First-principles data

| Crystal | Symmetry | Case | Theory | Result |
|---|---|---|---|---|
| cubic SnTi₃ | Pm3̄n, No. 223 | Ti(Sn)[0] defect, 32-atom host supercell | r2SCAN | density of states within about 0.4 eV of the Fermi level 1.369 states/eV per atom |
| Sc3CAs | Cmcm | (100) surface, 7.1 Å film | HSE06 | density of states within about 0.2 eV of the Fermi level 0.379 states/eV per atom |